Computed values

* 9R-barium metasilicate, O-site vacancy, Wyckoff position 18h (0.14, 0.86, 0.56): r2SCAN with HSE06 band edges (remark: further charges may be stable) zero-phonon line for hole capture in charge state +1 3.66 eV, lattice reorganization energy λ (h⁺ capture, initial q = +1) 1.63 eV, mean phonon energy ħω for hole capture at q = +1 70 meV, lower bound on the Huang–Rhys factor S for hole capture in charge state +1 23.3, classical activation barrier to radiationless hole capture at a centre of charge +1 0.63 eV, peak photon energy emitted if hole capture by the +1 charge state is radiative 2.03 eV